Computed values

4H-silicon carbide (P6_3mc, No. 186), Mg_Si–Si_C center, in its lowest form at each charge | r²SCAN (remark: not checked against measurements) | relaxation volume in charge state 0: 18.3 Å³ | slope of the defect formation energy versus biaxial strain in the (001) plane (tensile positive) for charge state 0: -722 meV/% | ∂E_form/∂ε for [100] uniaxial loading with free lateral relaxation, tensile strain positive, charge 0: -289 meV/%
polar orthorhombic hafnia (Pca2_1, No. 29), Al_Hf–Si_Hf center, in its lowest form at each charge | DD-r²SCAN (remark: not checked against measurements) | relaxation volume at charge -1, Fermi level at the top of the valence band: 1.0 Å³ | relaxation volume of the defect with charge -1, electron chemical potential at the CBM: -0.9 Å³ | slope of defect formation energy vs. (001) biaxial tensile strain, charge state -1, Fermi level at VBM: -93 meV/% | strain derivative of the defect formation energy under uniaxial tension along [100], charge state -1, Fermi level at the VBM: -87 meV/%